* Fm-3m Cu(100) on P42/nmc HfO2(001): r²SCAN+rVV10 (remark: this method failed a lab check: work of separation) work of separation 1.08 J m-2
* P42/mnm CoGa3(111) on P6/mmm LaCu2(0001), fit 2: r²SCAN+rVV10 work of separation 2.67 J m-2, minimum interfacial distance 2.37 Å, contact potential difference Φ(CoGa3) − Φ(LaCu2) 0.127 eV